First-principles data

transition-state theory on RPBE//r2SCAN+rVV10 gives the etch step (*Si)GeHF2 → *SiH + GeF2(g) (GeF2 leaving) on Si(111) covered by 1 ML H (one per top Si atom) (1.15 nm² cell) (remark: r2SCAN+rVV10 missed its lab check on barriers) a log10 of the rate constant for crossing the barrier (in s⁻¹) at 25 °C of -15.5, a log10 of the rate constant for crossing the barrier (in s⁻¹) at 250 °C of -3.3 and a log10 of the rate constant for crossing the barrier (in s⁻¹) at 600 °C of 3.2.